First-principles data

the reaction Ni(iPr-amd)* + H* → Ni* + HiPr-amd* on Al-terminated NiAl(100) (HiPr-amd: N,N'-diisopropylacetamidine, iPr-amd: N,N'-diisopropylacetamidinate) was studied in rev-vdW-DF2 (remark: this method puts whole depositions too far uphill), where its reaction energy relative to isolated adsorbed species, without coadsorbate interactions equals 0.18 eV.

a freestanding (100)-oriented tetragonal Hf₀.₅Zr₀.₅O₂ (P42/nmc) thin film with a thickness of 8 cation layers (indexing cell: 3.6 × 3.6 × 5.2 Å, cation order: alternating Hf/Zr planes, H₂O coverage: 2 per 37 Å² cell on each face) was studied in LDA on r2SCAN+rVV10 geometries (remark: the same calculation in r2SCAN+rVV10 missed its lab check; the bare film is only metastable), where its energy of adsorption on the initially bare film, per H₂O (negative when energetically favoured) equals -2.100 eV.

The reaction Si-O + HF → Si-F + H-O of one molecule with one Si-O bond in La₂Si₂O₇ glass (one scissile bond of 1.64 Å chosen for a low-energy product, 4 O around the attacked Si, 1 Si and 2 La around the leaving O at 96° and 108° to the scissile bond) was studied in transition-state theory on r2SCAN+rVV10 (remark: not checked against measurements; a learned potential made the glass; other bonds change too; may be several orders of magnitude too high; the search is unsure in glasses with a metal; the highest of 2 saddles; rough, as the saddle's unstable mode wasn't resolved; a higher saddle may lie on the way; no tunnelling or back reaction), where its log10 of the reaction rate per bond in s⁻¹ at 25 °C, in equilibrium with the gas at 1 bar equals -7.0.

Within HSE06, a B–Si defect pair (BGe–SiGe) in alpha-Ge (C_3v configuration in the -1 charge state, lattice constants fixed at measured values) is found to have a d(B–Si) at the defect (64-atom host supercell, 1 k-point) of 2.085 Å.